First-principles data

AlGa4AgSe8 (space group P-42m) / DFT (LDA) / heat of formation -0.55 eV/atom
CdLiP (space group P63mc) / DFT (LDA) / computed minimum direct energy gap 0.263 eV; vs experimental value: CdLiP (half-Heusler, F-43m): band gap = 1.3 eV
IrPt3Si2 (space group Cm) / PET-OMat-S (machine-learned potential) / atomic volume 15.5 Å³/atom
Zn2Mg2La (space group I4/mmm) / DFT-PBEsol / mean density of states in a window of roughly ±0.2 eV centred on EF 0.869 states/eV per atom / direction-averaged Drude plasma frequency 4.583 eV / basal-plane Drude plasma energy ħω_p 4.900 eV / Drude ħω_p (c-axis component) 3.872 eV / direction-averaged resistivity scaling figure of merit (ρ0λ) 11.47 10⁻¹⁶ Ω m² / resistivity–mean free path product in the basal plane 10.14 10⁻¹⁶ Ω m²
TlRb2PO4 (space group I-42m) / AM05 / computed electronic band gap 3.13 eV
ZnW2Si3 (space group P4mm) / DFT (r2SCAN) / heat of formation -0.03 eV/atom
ordered AlP0.5As0.5 (space group P3m1), [0001] axis strained uniaxially by +3% / hybrid DFT (HSE06) / computed electronic band gap 2.25 eV
PtCdH6 (space group R-3) / DFT (r2SCAN) / atomic volume 9.4 Å³/atom
rhombohedral elemental antimony, biaxial ε∥ = -0.5%, (11-20) plane / DFT (r2SCAN) / (11-20) out-of-plane strain 0.230 %
Cd4Hg2S3Se3 (space group P3m1) / hybrid DFT (HSE06) / computed electronic band gap 0.96 eV
AlTaTi2 (space group Fm-3m) / MS-B86bl / mean density of states in a window of roughly ±0.2 eV centred on EF 1.007 states/eV per atom / Fermi velocity averaged over the Fermi surface 3.201 10⁵ m/s
SnInAg2Sb2 (space group Cm) / r2SCAN-L (remark: doubtful: the k-mesh, or the interpolation on it, may be too coarse) / mean density of states in a window of roughly ±0.4 eV centred on EF 0.436 states/eV per atom